DFT results

crystal & symmetry & system & functional & remark & result & observed \\
\hline
Cu$_2$Al$_2$Se$_3$Te & #5 & - & LDA & doubtful: it includes the strain energy of another functional's geometry & ΔE$_f$ -0.5 eV per atom & - \\
ScAl2P3 & P-6m2 & - & r²SCAN & - & DOS near E$_F$ (about ±0.4 eV) 0.161 states/eV per atom & - \\
plutonium hydride (PuH$_2$) & #225 & neutral H vacancy (VH), 24-atom cell & PBEsol & not the ground state & average outward movement of the atoms coordinating the defect site -0.004 Å; maximum host-atom displacement 0.004 Å & - \\
Pd3Cu2 & P4/mmm & (001) surface, 9.0 Å film & r²SCAN & doubtful & DOS near E$_F$ (about ±0.2 eV) 0.941 states/eV per atom & - \\
wurtzite CdSe & P63mc & (10-10) surface, 11.2 Å film & PBEsol & - & ionization potential (IP) 5.7 eV & CdSe (wurtzite, P63mc): ionisation energy = 6.62 eV (photothreshold) \\
sodium hafnium iodide (Na$_2$HfI$_6$) & - & ultrathin sheet & r²SCAN & - & length of lattice vector a 7.689 Å; thickness d from the bottommost to the topmost atom 3.377 Å & - \\
intermetallic Fe$_4$Co$_6$NiPd$_5$ & #2 & - & PBEsol & - & total magnetic moment per atom 1.5 μ_B/atom & - \\
intermetallic Zr$_3$TaCr$_8$ & #8 & Y-for-Zr substitution (YZr) (next to 12 Cr, 3 Ta and 1 Zr), 1 in 9 & r²SCAN & - & length of lattice vector a 8.658 Å; unit-cell edge length b 5.000 Å; cell length c 8.659 Å; avg. dopant–NN distance (16 neighbors) 2.975 Å; per-atom volume change ΔV/V$_0$ 0.754 % & - \\
sodium nickel oxide (Na$_2$NiO$_3$) & #12 & - & HSE06 & - & mean atomic volume 10 Å³ per atom & - \\
strontium aluminum oxide (SrAl$_4$O$_7$) & #15 & - & SevenNet-0+D3(BJ) (machine-learned potential) & - & ΔE$_f$ -3.1 eV per atom & - \\
intermetallic CaPt$_2$Ga$_2$ & #129 & (100) surface, 8.2 Å film & HSE06 & doubtful: it includes the strain energy of another functional's geometry & surface energy 1.1 J m-2 & - \\
intermetallic Ti$_3$Fe$_2$Al & #123 & neutral Fe-on-Ti antisite defect (FeTi) (13-fold site), 24-atom cell, from the pure elements & LAK & doubtful: it includes the strain energy of another functional's geometry & E$_f$ -0.4 eV & - \\
indium gallium aluminum phosphide (InGa$_4$Al$_3$P$_8$) & #111 & S-for-P substitution (SP) (next to 1 Al, 2 Ga and 1 In), 1 in 16 & HSE06 & - & calculated max. energy gap near E$_F$ 1.951 eV; calculated energy separation between the highest filled and lowest empty states 0.000 eV & - \\
intermetallic Co$_7$Cu & #225 & - & r²SCAN & - & DOS near E$_F$ (about ±0.4 eV) 0.889 states/eV per atom; spin polarization ratio near the Fermi energy -70.78 %; highest spin moment of any atom 1.922 μ_B & - \\
UB$_2$O$_6$ & #15 & - & HSE06+D3(BJ) & - & calculated band gap E$_g$ 4.8 eV & - \\
intermetallic Sc$_3$Zr & #12 & - & HSE03+SOC & - & DOS near E$_F$ (about ±0.4 eV) 1.331 states/eV per atom & - \\
barium calcium germanide (BaCaGe) & #62 & Na-for-Ca substitution (NaCa), 1 in 8 & HSE06 & - & calculated max. energy gap near E$_F$ 0.506 eV; calculated energy separation between the highest filled and lowest empty states 0.000 eV & - \\
SnGeBi$_4$Te$_8$ & #10 & ultrathin sheet, 1 layer & rVV10 & - & electron affinity χ 4.5 eV & - \\
Rb2CuCl2Br2 & P21/c & Ag substituting for Cu, 1 in 4 & PBEsol & - & ΔE$_{sub}$ 0.1 eV & - \\
intermetallic BaCu$_2$Al & - & thin film exposing the (11-20) face, about 13 Å thick (on the ordered crystal's own axes), with La for the outermost Ba & HSE06 & - & DOS near E$_F$ (about ±0.2 eV) 0.568 states/eV per atom & - \\
In$_5$N$_2$PAs$_2$ & #8 & neutral As vacancy (VAs) (site 2 of 2), 30-atom cell & HSE06 & - & DOS near E$_F$ (about ±0.4 eV) 0.157 states/eV per atom & - \\
beta-InSe & - & Mo-for-Se substitution (MoSe), 1 in 16 & DD-PBE0 & - & net spin magnetic moment per cell 2 μ_B; highest spin moment of any atom 1.704 μ_B & - \\
IrCo & R3m & Fe substituting for Co (site 4 of 4), 25% Fe & r²SCAN & not the ground state & DOS near E$_F$ (about ±0.4 eV) 1.037 states/eV per atom; spin polarization ratio near the Fermi energy -28.11 %; net spin magnetic moment per cell 9.44 μ_B; highest spin moment of any atom 2.940 μ_B & - \\
stannite-type Cu$_2$HgSiTe$_4$ & - & Zn-for-Cu substitution (ZnCu), 1 in 8 & r²SCAN & - & calculated max. energy gap near E$_F$ 0.257 eV; calculated energy separation between the highest filled and lowest empty states 0.000 eV & - \\
intermetallic La$_6$RuIr$_2$Rh & #146 & neutral Ru-on-Ir antisite defect (RuIr) (next to 6 La and 1 Ru), 30-atom cell & HSE06 & - & DOS near E$_F$ (about ±0.4 eV) 0.452 states/eV per atom & - \\
YbB2 & P6/mmm & neutral He interstitial, 54-atom cell & OFR2 & - & DOS near E$_F$ (about ±0.4 eV) 0.340 states/eV per atom & - \\
intermetallic LaRhSn$_3$ & #107 & - & PBEsol & - & min. optical phonon freq. at Γ (imag. as negative) 70.10 cm^-1 & - \\
rock-salt PbTe & Fm-3m & (110) surface, 9.1 Å film & PBEsol & - & ionization potential (IP) 4.7 eV & PbTe (Fm-3m): ionisation energy = 5 eV (photoemission threshold) \\
intermetallic La$_2$Pd$_3$CuAl$_4$ & #115 & neutral Al-on-Pd antisite defect (AlPd) (4-fold site), 30-atom cell & SOGGA & - & DOS near E$_F$ (about ±0.4 eV) 0.683 states/eV per atom & - \\
YCuOSe & #129 & Pd-for-Cu substitution (PdCu), 1 in 8 & optB86b-vdW & doubtful: it includes the strain energy of another functional's geometry & ΔE$_{sub}$ 0.5 eV & - \\
intermetallic Sc$_2$PdCu$_2$ & #127 & (101) surface, 12.3 Å film & HSE06 & - & DOS near E$_F$ (about ±0.2 eV) 0.567 states/eV per atom & - \\
δ′-Ti2N & I41/amd & Ge substituting for Ti, 1 in 20 & r²SCAN+D3(BJ) & - & ΔE$_{sub}$ 3.8 eV & - \\